AlZn6Mn [P4/mmm] | r2SCAN + spin-orbit coupling | magnetic anisotropy constant K: 0.054 MJ/m³ | magnetic anisotropy energy (MAE): 0.039 meV per magnetic atom
AuCsI2Br2 [P2_1/c], 197Au nuclear gamma resonance (NGR) spectrum | r2SCAN+rVV10 | quadrupole splitting (QS) at the Au site: 0.83 mm/s | principal component of the electric field gradient at the gold site: 7.75 ×10²¹ V/m² | Au-site field-gradient asymmetry parameter: 0.30
BiAu2Pd [Pmmn] | r2SCAN | principal component of the electric field gradient at the gold site: 12.3 ×10²¹ V/m² | Au-site field-gradient asymmetry parameter: 0.22
IrRhB [Fdd2] | r2SCAN | principal component of the electric field gradient at the iridium site: 11.5 ×10²¹ V/m² | Ir-site field-gradient asymmetry parameter: 0.62 | modulus of the iridium nuclear quadrupole coupling e²Qq/h: 227 MHz | max. NQR freq. (Ir): 121 MHz
IrCa2LiO6 [P2_1/c] | r2SCAN | density of states at the Fermi energy including spin-orbit interaction: 0.24 per eV per atom
Cs2AuI6Br [I4/mmm] | r2SCAN+rVV10 | modulus of the gold nuclear quadrupole coupling e²Qq/h: 152 MHz | max. NQR freq. (Au): 75.9 MHz
Ga3InAg4Ba2 [P-4m2] | r2SCAN | C12: 20.9 GPa
Ti2Co2IrPtZn2 [P-4m2], 193Ir Mössbauer spectrum | r2SCAN | quadrupole splitting (QS) at the Ir site: -0.25 mm/s | principal component of the electric field gradient at the iridium site: -1.63 ×10²¹ V/m² | Ir-site field-gradient asymmetry parameter: 0.01
Mg3PdAu [Cmcm] | r2SCAN | modulus of the gold nuclear quadrupole coupling e²Qq/h: 62.2 MHz | max. NQR freq. (Au): 31.1 MHz
Ge(SeO3)2 [Pa-3], interstitial O | HSE06 | (+2/+1) CTL above the VBM: 0.56 eV | (+2/+1) CTL below the CBM: 4.53 eV
Re2ZnO8 [P-3m1], p-type carriers | HSE06 + spin-orbit coupling | absolute Seebeck coefficient S(T = 900 K) at doping level N = 1e+18 cm⁻³: 867 μV/K | absolute Seebeck coefficient S(T = 900 K) at doping level N = 1e+19 cm⁻³: 668 μV/K | absolute Seebeck coefficient S(T = 900 K) at doping level N = 1e+20 cm⁻³: 470 μV/K | absolute Seebeck coefficient S(T = 900 K) at doping level N = 1e+21 cm⁻³: 273 μV/K
V3TeBr4Cl3 [P1] | r2SCAN+U+rVV10 shifted to the HSE06 gap | computed absorption onset energy minus bandgap: 0.05 eV | direct absorption onset at α = 10 μm⁻¹: 2.54 eV | α_direct at λ = 589 nm: 6.7 per μm | ideal solar cell efficiency η (thickness L = 0.5 μm, direct absorption): 22.4 %